First-principles data

Ru2ZnSi (space group Fm-3m) by DFT (r2SCAN) => formation energy -0.36 eV/atom
barium bromide (BaBr2) (space group R3m) by DFT (r2SCAN) => formation energy -2.32 eV/atom; vs lab value: BaBr2 (Pnma): formation enthalpy -750 kJ/mol, or -2.6 eV/atom
Mg2OsH6 (space group Fm-3m) by r2SCAN+D3 => formation energy -0.43 eV/atom
delta-Ni2Al3 (space group P-3m1) by DFT (r2SCAN) => formation energy -0.64 eV/atom; vs lab value: formation enthalpy -67.5 kcal/mol (298 K)
ThSb2 (space group I4/mmm) by r2SCAN+rVV10 => formation energy -0.90 eV/atom
Rh3InPb2 (space group P6/mmm) by r2SCAN+rVV10 => formation energy -0.21 eV/atom
RbInH3 (space group Pm-3m) by DFT (PBEsol) => formation energy -0.03 eV/atom
Rb2TaNbO6 (space group R3m) by DFT (r2SCAN) => formation energy -2.76 eV/atom
Sr3Zr2O7 (space group I4/mmm) by r2SCAN+rVV10 => formation energy -3.51 eV/atom
palladium monotelluride (PdTe) (space group Fm-3m) by DFT (r2SCAN) => formation energy -0.29 eV/atom; vs lab value: PdTe (kotulskite, P63/mmc): formation enthalpy -37.7 kJ/mol (298.15 K)
CaPt4Si4 (space group I4/m) by DFT (r2SCAN) => formation energy -0.85 eV/atom
Be3SiAs2Se2 (space group P-4m2) by DFT (r2SCAN) => formation energy -0.60 eV/atom
RbAuCl3 (space group Pm-3m) by r2SCAN+rVV10 => formation energy -1.23 eV/atom
Cs2ZnBr4 (space group Pnma) by r2SCAN+rVV10 => formation energy -1.68 eV/atom
PbBi2Se4 (space group R3m) by r2SCAN+rVV10 => formation energy -0.46 eV/atom
WOClF (space group Immm) by r2SCAN+rVV10 => formation energy -1.98 eV/atom